DFT results

Ru substituting for Al at the coincidence interface of NiAl(110) with Ru(0001), solute on the most open Al site, 0.93 nm² per solute atom, 8:15 surface-cell match, 30° rotation, Ru strain -0.2% and -2.2%; r2SCAN meta-GGA (remark: not checked against measurements; an idealized interface, with no sites tried inside the Ru); bulk-to-segregation-site energy difference for the solute, substitutional in bulk NiAl as reference (negative = exothermic segregation): -0.18 eV